Computed values

La$_{4}$Si$_{3}$O$_{12}$ (R-3m, no. 166)
functional: DFT-PBEsol
volume: 10.7 Å3/atom